Calculated properties

1. CdGeLi2S4 [I-42m]: DFT-r2SCAN ΔEf -1.01 eV atom⁻¹
2. MgNdOP [R-3m]: MACE-MPA-0 (machine-learned potential) polycrystalline shear modulus in the Voigt-Reuss-Hill approximation 51.06 GPa, aggregate Young's modulus Y (VRH) 128.5 GPa, c11 140.0 GPa, c12 60.40 GPa, c13 55.13 GPa, c33 182.2 GPa
3. BaCoC2O6 [R-3m]: DFT-PBEsol density of states N(E) averaged over approximately EF ± 0.2 eV 0.460 states/eV per atom, near-EF spin polarization -100 %, maximum atom-resolved spin moment 2.571 μ_B
4. simple cubic BaBiO3, pressurized to 6 GPa: DFT-PBEsol (remark: doubtful: the cells may differ in a second way, such as a distortion that only some of them made, so their differences needn't come from the stated change) density of states N(E) averaged over approximately EF ± 0.4 eV 0.141 states/eV per atom
5. AsBiP4Sc6 [C2/m], using the Y6AsP4Bi cell parameters: MGGAC density of states N(E) averaged over approximately EF ± 0.4 eV 0.107 states/eV per atom
6. ordered Cd0.5Hg0.5S [Pna2_1], +1.5% biaxial strain in (001), no Poisson relaxation: DFT-HSE06 calculated Eg (direct) 1.242 eV, hole conductivity effective mass (directional harmonic mean) 0.287 m_0, ΔE vs. the undeformed cell 4.734 meV atom⁻¹, average in-plane normal stress (+ tensile, − compressive) 1.908 GPa
7. CrF6Hf [I4/mmm]: DFT-PBEsol mean atomic volume 17.0 Å³ per atom
8. FeRh2S4 [P-1], +2% uniaxial deformation along [001]: DFT-r2SCAN maximum atom-resolved spin moment 3.314 μ_B, ΔE vs. the undeformed cell 2.805 meV atom⁻¹, uniaxial stress (tension positive) 2.738 GPa